Calculated properties

a-SiO₂ in the dried state (surface concentration of free OH: 1.4/nm²) with Si sites that are strained and exposed, PH3 adsorbed, simulation cell cross-section 1.45 nm²
functional: transition-state theory on rev-vdW-DF2//r2SCAN+rVV10
remark: not checked against measurements; one patch of a glass that a learned potential made; the slab has a lower form
activation energy for molecular desorption from the Arrhenius equation at 250 °C: 0.48 eV
lg(k_des/s⁻¹), molecular desorption, T = 150 °C: 9.9
lg(k_des/s⁻¹), molecular desorption, T = 250 °C: 11.0
lg(k_des/s⁻¹), molecular desorption, T = 350 °C: 11.7
lg(k_des/s⁻¹), molecular desorption, T = 450 °C: 12.2